Computed values

crystal  system  theory  remark  ionization potential (IP) at the face with the higher vacuum level [eV]  ionisation potential referenced to the lower of the two faces' vacuum levels [eV]  χ (face with higher E_vac) [eV]  electron affinity (E_vac − E_C), lower-E_vac surface [eV]  computed band gap (counting any surface states) [eV]
unsupported 7-cation-layer (010) slab cleaved from ferroelectric o-Hf0.5Zr0.5O2 (Pca21)  polar c axis, layer-by-layer Hf/Zr ordering, no adsorbates  one-shot HSE06 on r2SCAN+rVV10 orbitals and geometries  not checked against measurements; the k-mesh can miss a band edge  8.16  8.09  3.04  2.97  5.12